LAK on r2SCAN geometries predicts that an O atom (bonded to 2 In and 3 Zn; to 2 In and 2 Zn without the defect; 2.42 Å from the defect) at an O vacancy (charge +2; the missing O was bonded to 1 In, 1 Ga and 2 Zn; nearest metals Zn at 1.8 Å, Zn at 1.8 Å, Ga at 2.7 Å, In at 3.0 Å and Zn at 3.0 Å) in amorphous InGaZnO4 (cooled at 3 K/ps) (remark: such values missed their lab check; a learned potential made the glass; includes a lasting rearrangement of the glass) has a ¹⁷O quadrupolar coupling constant C_Q of 3.31 MHz.